BuOH adsorbed on diamond(100)-(2×1), with one H on each dimer atom, molecular adsorbate, areal density 0.99 nm⁻² by r2SCAN+rVV10 -> deformation energy of the surface 0.00 eV, deformation energy of the adsorbate 0.01 eV, interaction energy of the deformed adsorbate and surface -0.41 eV, nonlocal dispersion term of the adsorption energy -0.31 eV
alpha-quartz silicon dioxide (P3221, No. 154), F-Al pair (F_i–Al_Si), charge +1, spin 1/2, about C1 symmetry, nucleus: F with 1 O at 1.41 Å, part of the defect, 2.98 Å from the atom with the most spin by HSE (remark: a lower, rearranged state exists; HSE06, which gave the structure, may spread the hole too far; in a test radical the isotropic part was over 25% off the all-electron value) -> principal ¹⁹F hyperfine value (smallest in size) -2.54 MHz, principal ¹⁹F hyperfine value (middle in size) -4.30 MHz, principal ¹⁹F hyperfine value (largest in size) -6.02 MHz, core-polarization part of the isotropic ¹⁹F hyperfine coupling 0.38 MHz
Ga-Zn-O in the amorphous phase (Ga:Zn at. ratio 1:1), Zn atom (neighbours O at 1.92, 1.95 and 1.96 Å; H at 1.63 Å; nearest metal Zn at 2.99 Å; 1.63 Å from the defect) at an O vacancy holding two H (charge +2; as one H on metal and a hydroxyl; the missing O was bonded to 2 Ga and 1 Zn; nearest metals Ga at 1.7 Å, Ga at 2.1 Å, Zn at 2.2 Å, Zn at 3.3 Å and Zn at 3.5 Å) by LAK ΔSCF on r2SCAN geometries (remark: not checked against measurements; a learned potential made the glass; without the cell's charged background, about 0.2 eV higher per unit of positive charge) -> core-level Zn 2p binding-energy shift (relative to its element's mean in the defect-free film) 0.50 eV
monoclinic zirconium oxide, O-Ti pair (O_i–Ti_Zr), charge 0, C1 symmetry, atom: the defect's O, with 1 O and 3 Zr as neighbours by r²SCAN (remark: the structure may be metastable in r2SCAN) -> on-site force constant (stiffest axis, with all other atoms held) 26.6 eV/Å², on-site force constant (middle axis, with all other atoms held) 13.6 eV/Å², on-site force constant (softest axis, with all other atoms held) 8.62 eV/Å²
gas-phase reaction SbH2(OH) → SbH + H2O by ωB97M-V//PBE0-D3(BJ) in PySCF (remark: not checked against measurements) -> reaction enthalpy at 298 K 82.2 kJ/mol
amorphous phase of In-Ga-Zn-O with 10:1:1 cation stoichiometry, O atom (bonded to 2 In and 1 Ga; 2.40 Å from the defect) at interstitial H (charge +1; as a hydroxyl; nearest metals In at 2.6 Å, In at 2.7 Å, In at 2.8 Å, Ga at 3.0 Å and In at 3.2 Å) by r²SCAN (remark: not checked against measurements; a learned potential made the glass; without the cell's charged background, about 0.2 eV higher per unit of positive charge; with the core hole its sign may differ) -> initial-state O 1s binding-energy shift (relative to its element's mean in the defect-free film) 0.42 eV, initial-state O 1s binding-energy shift (relative to the same atom without the defect) 0.25 eV
gas-phase dissociative electron attachment e⁻ + Ru(allyl)(CO)2 → Ru(CO)2 + allyl⁻ by B2GP-PLYP-D3(BJ)//ωB97X-D3(BJ) (remark: not checked against measurements) -> thermochemical threshold energy at 0 K 2.63 eV
B19 MoRh (Pmma, No. 51) by r2SCAN + Boltzmann transport (remark: this method missed its lab check; the phonons aren't converged; the lattice has imaginary phonons at 295 K in one or more functionals) -> phonon-limited resistivity at 673 K (along a) 33.9 μΩ cm, phonon-limited resistivity at 673 K (along b) 27.6 μΩ cm, phonon-limited resistivity at 673 K (along c) 30.9 μΩ cm, phonon-limited resistivity at 673 K (averaged over directions) 30.6 μΩ cm
layered hexagonal (held flat) AlN with Ca on 12.5% of the cation sites and Zr on 12.5% of the cation sites, stress-free, one quasi-random Al36Ca6Zr6N48 cell by r2SCAN+rVV10 (remark: not checked against measurements) -> lattice constant a 3.429 Å, lattice constant c 4.367 Å
a-InGaZnO4 (low density, 4.75 g/cc), Ga atom (bonded to 4 O at 1.81 to 1.90 Å), no defects, quench #4 by HSE06 on r2SCAN geometries (remark: such values missed their lab check; a learned potential made the glass) -> quadrupole coupling C_Q of ⁷¹Ga 16.3 MHz
YPd3S4 (Pm-3n, No. 223), r2SCAN-relaxed structure by r2SCAN with spin–orbit coupling -> product ρλ of resistivity and mean free path (constant mean free path) 29.2 ×10⁻¹⁶ Ω m²
CH3OH* on Rh(111) by RPBE//rev-vdW-DF2 (remark: the same calculation in rev-vdW-DF2 missed its lab check) -> adsorption energy (negative if bound) -0.03 eV, formation energy (against CH4(g), H2O(g) and H2(g)) 1.26 eV
reaction AlH(CH3)2* + TiCl4* → AlH(CH3)2Cl* + TiCl3* on the Al-terminated Al3Ti(110) surface by optB88-vdW//rev-vdW-DF2 (remark: the same calculation in rev-vdW-DF2 missed its lab check; the program warned about an electronic state) -> activation barrier from the separately adsorbed reactants 0.44 eV
hydroxylated MgO(111), with 13.1 bridging OH per nm², band of the rock of CH3 bonded to Si (the highest in wavenumber of 3 such; 3 modes per cell) at the reacting site after the step O-H* + SiMe3(NMe2) → O-SiMe3* + HNMe2, 0.9 nm² per periodic cell by r2SCAN+rVV10 (remark: not checked against measurements; the product may have lower forms) -> infrared intensity (per cell, field normal to the surface) 0.6 km/mol
gaseous BCl3(NMe3)⁻, doublet, in loosely held pieces, anion of: trichloro(trimethylamine)boron by ωB97X-D3(BJ) (remark: the ion is at best metastable) -> zero-point energy 3.478 eV
single aluminum adatom on suspended monolayer WS2 (1H polytype) without defects, as-landed position, N_sheet = 81 with PBC by r2SCAN+rVV10 (remark: the spin state depends on the k-mesh) -> highest filled level relative to the vacuum (on the atom's side) -3.86 eV, lowest empty level relative to the vacuum (on the atom's side) -3.79 eV